First-principles data

Task: estimate the rev-vdW-DF2 result for a single rhodium solute atom on a substitutional site 0.3 Å below the (101̄1) surface of ruthenium.
Answer: h_Rh above the clean-surface top atomic plane -0.26 Å, Δr(Rh) relative to the lattice site 0.03 Å, closest rhodium–ruthenium contact distance 2.63 Å, AIM atomic charge q_Rh -0.23 e and maximum displacement of the host atoms 0.02 Å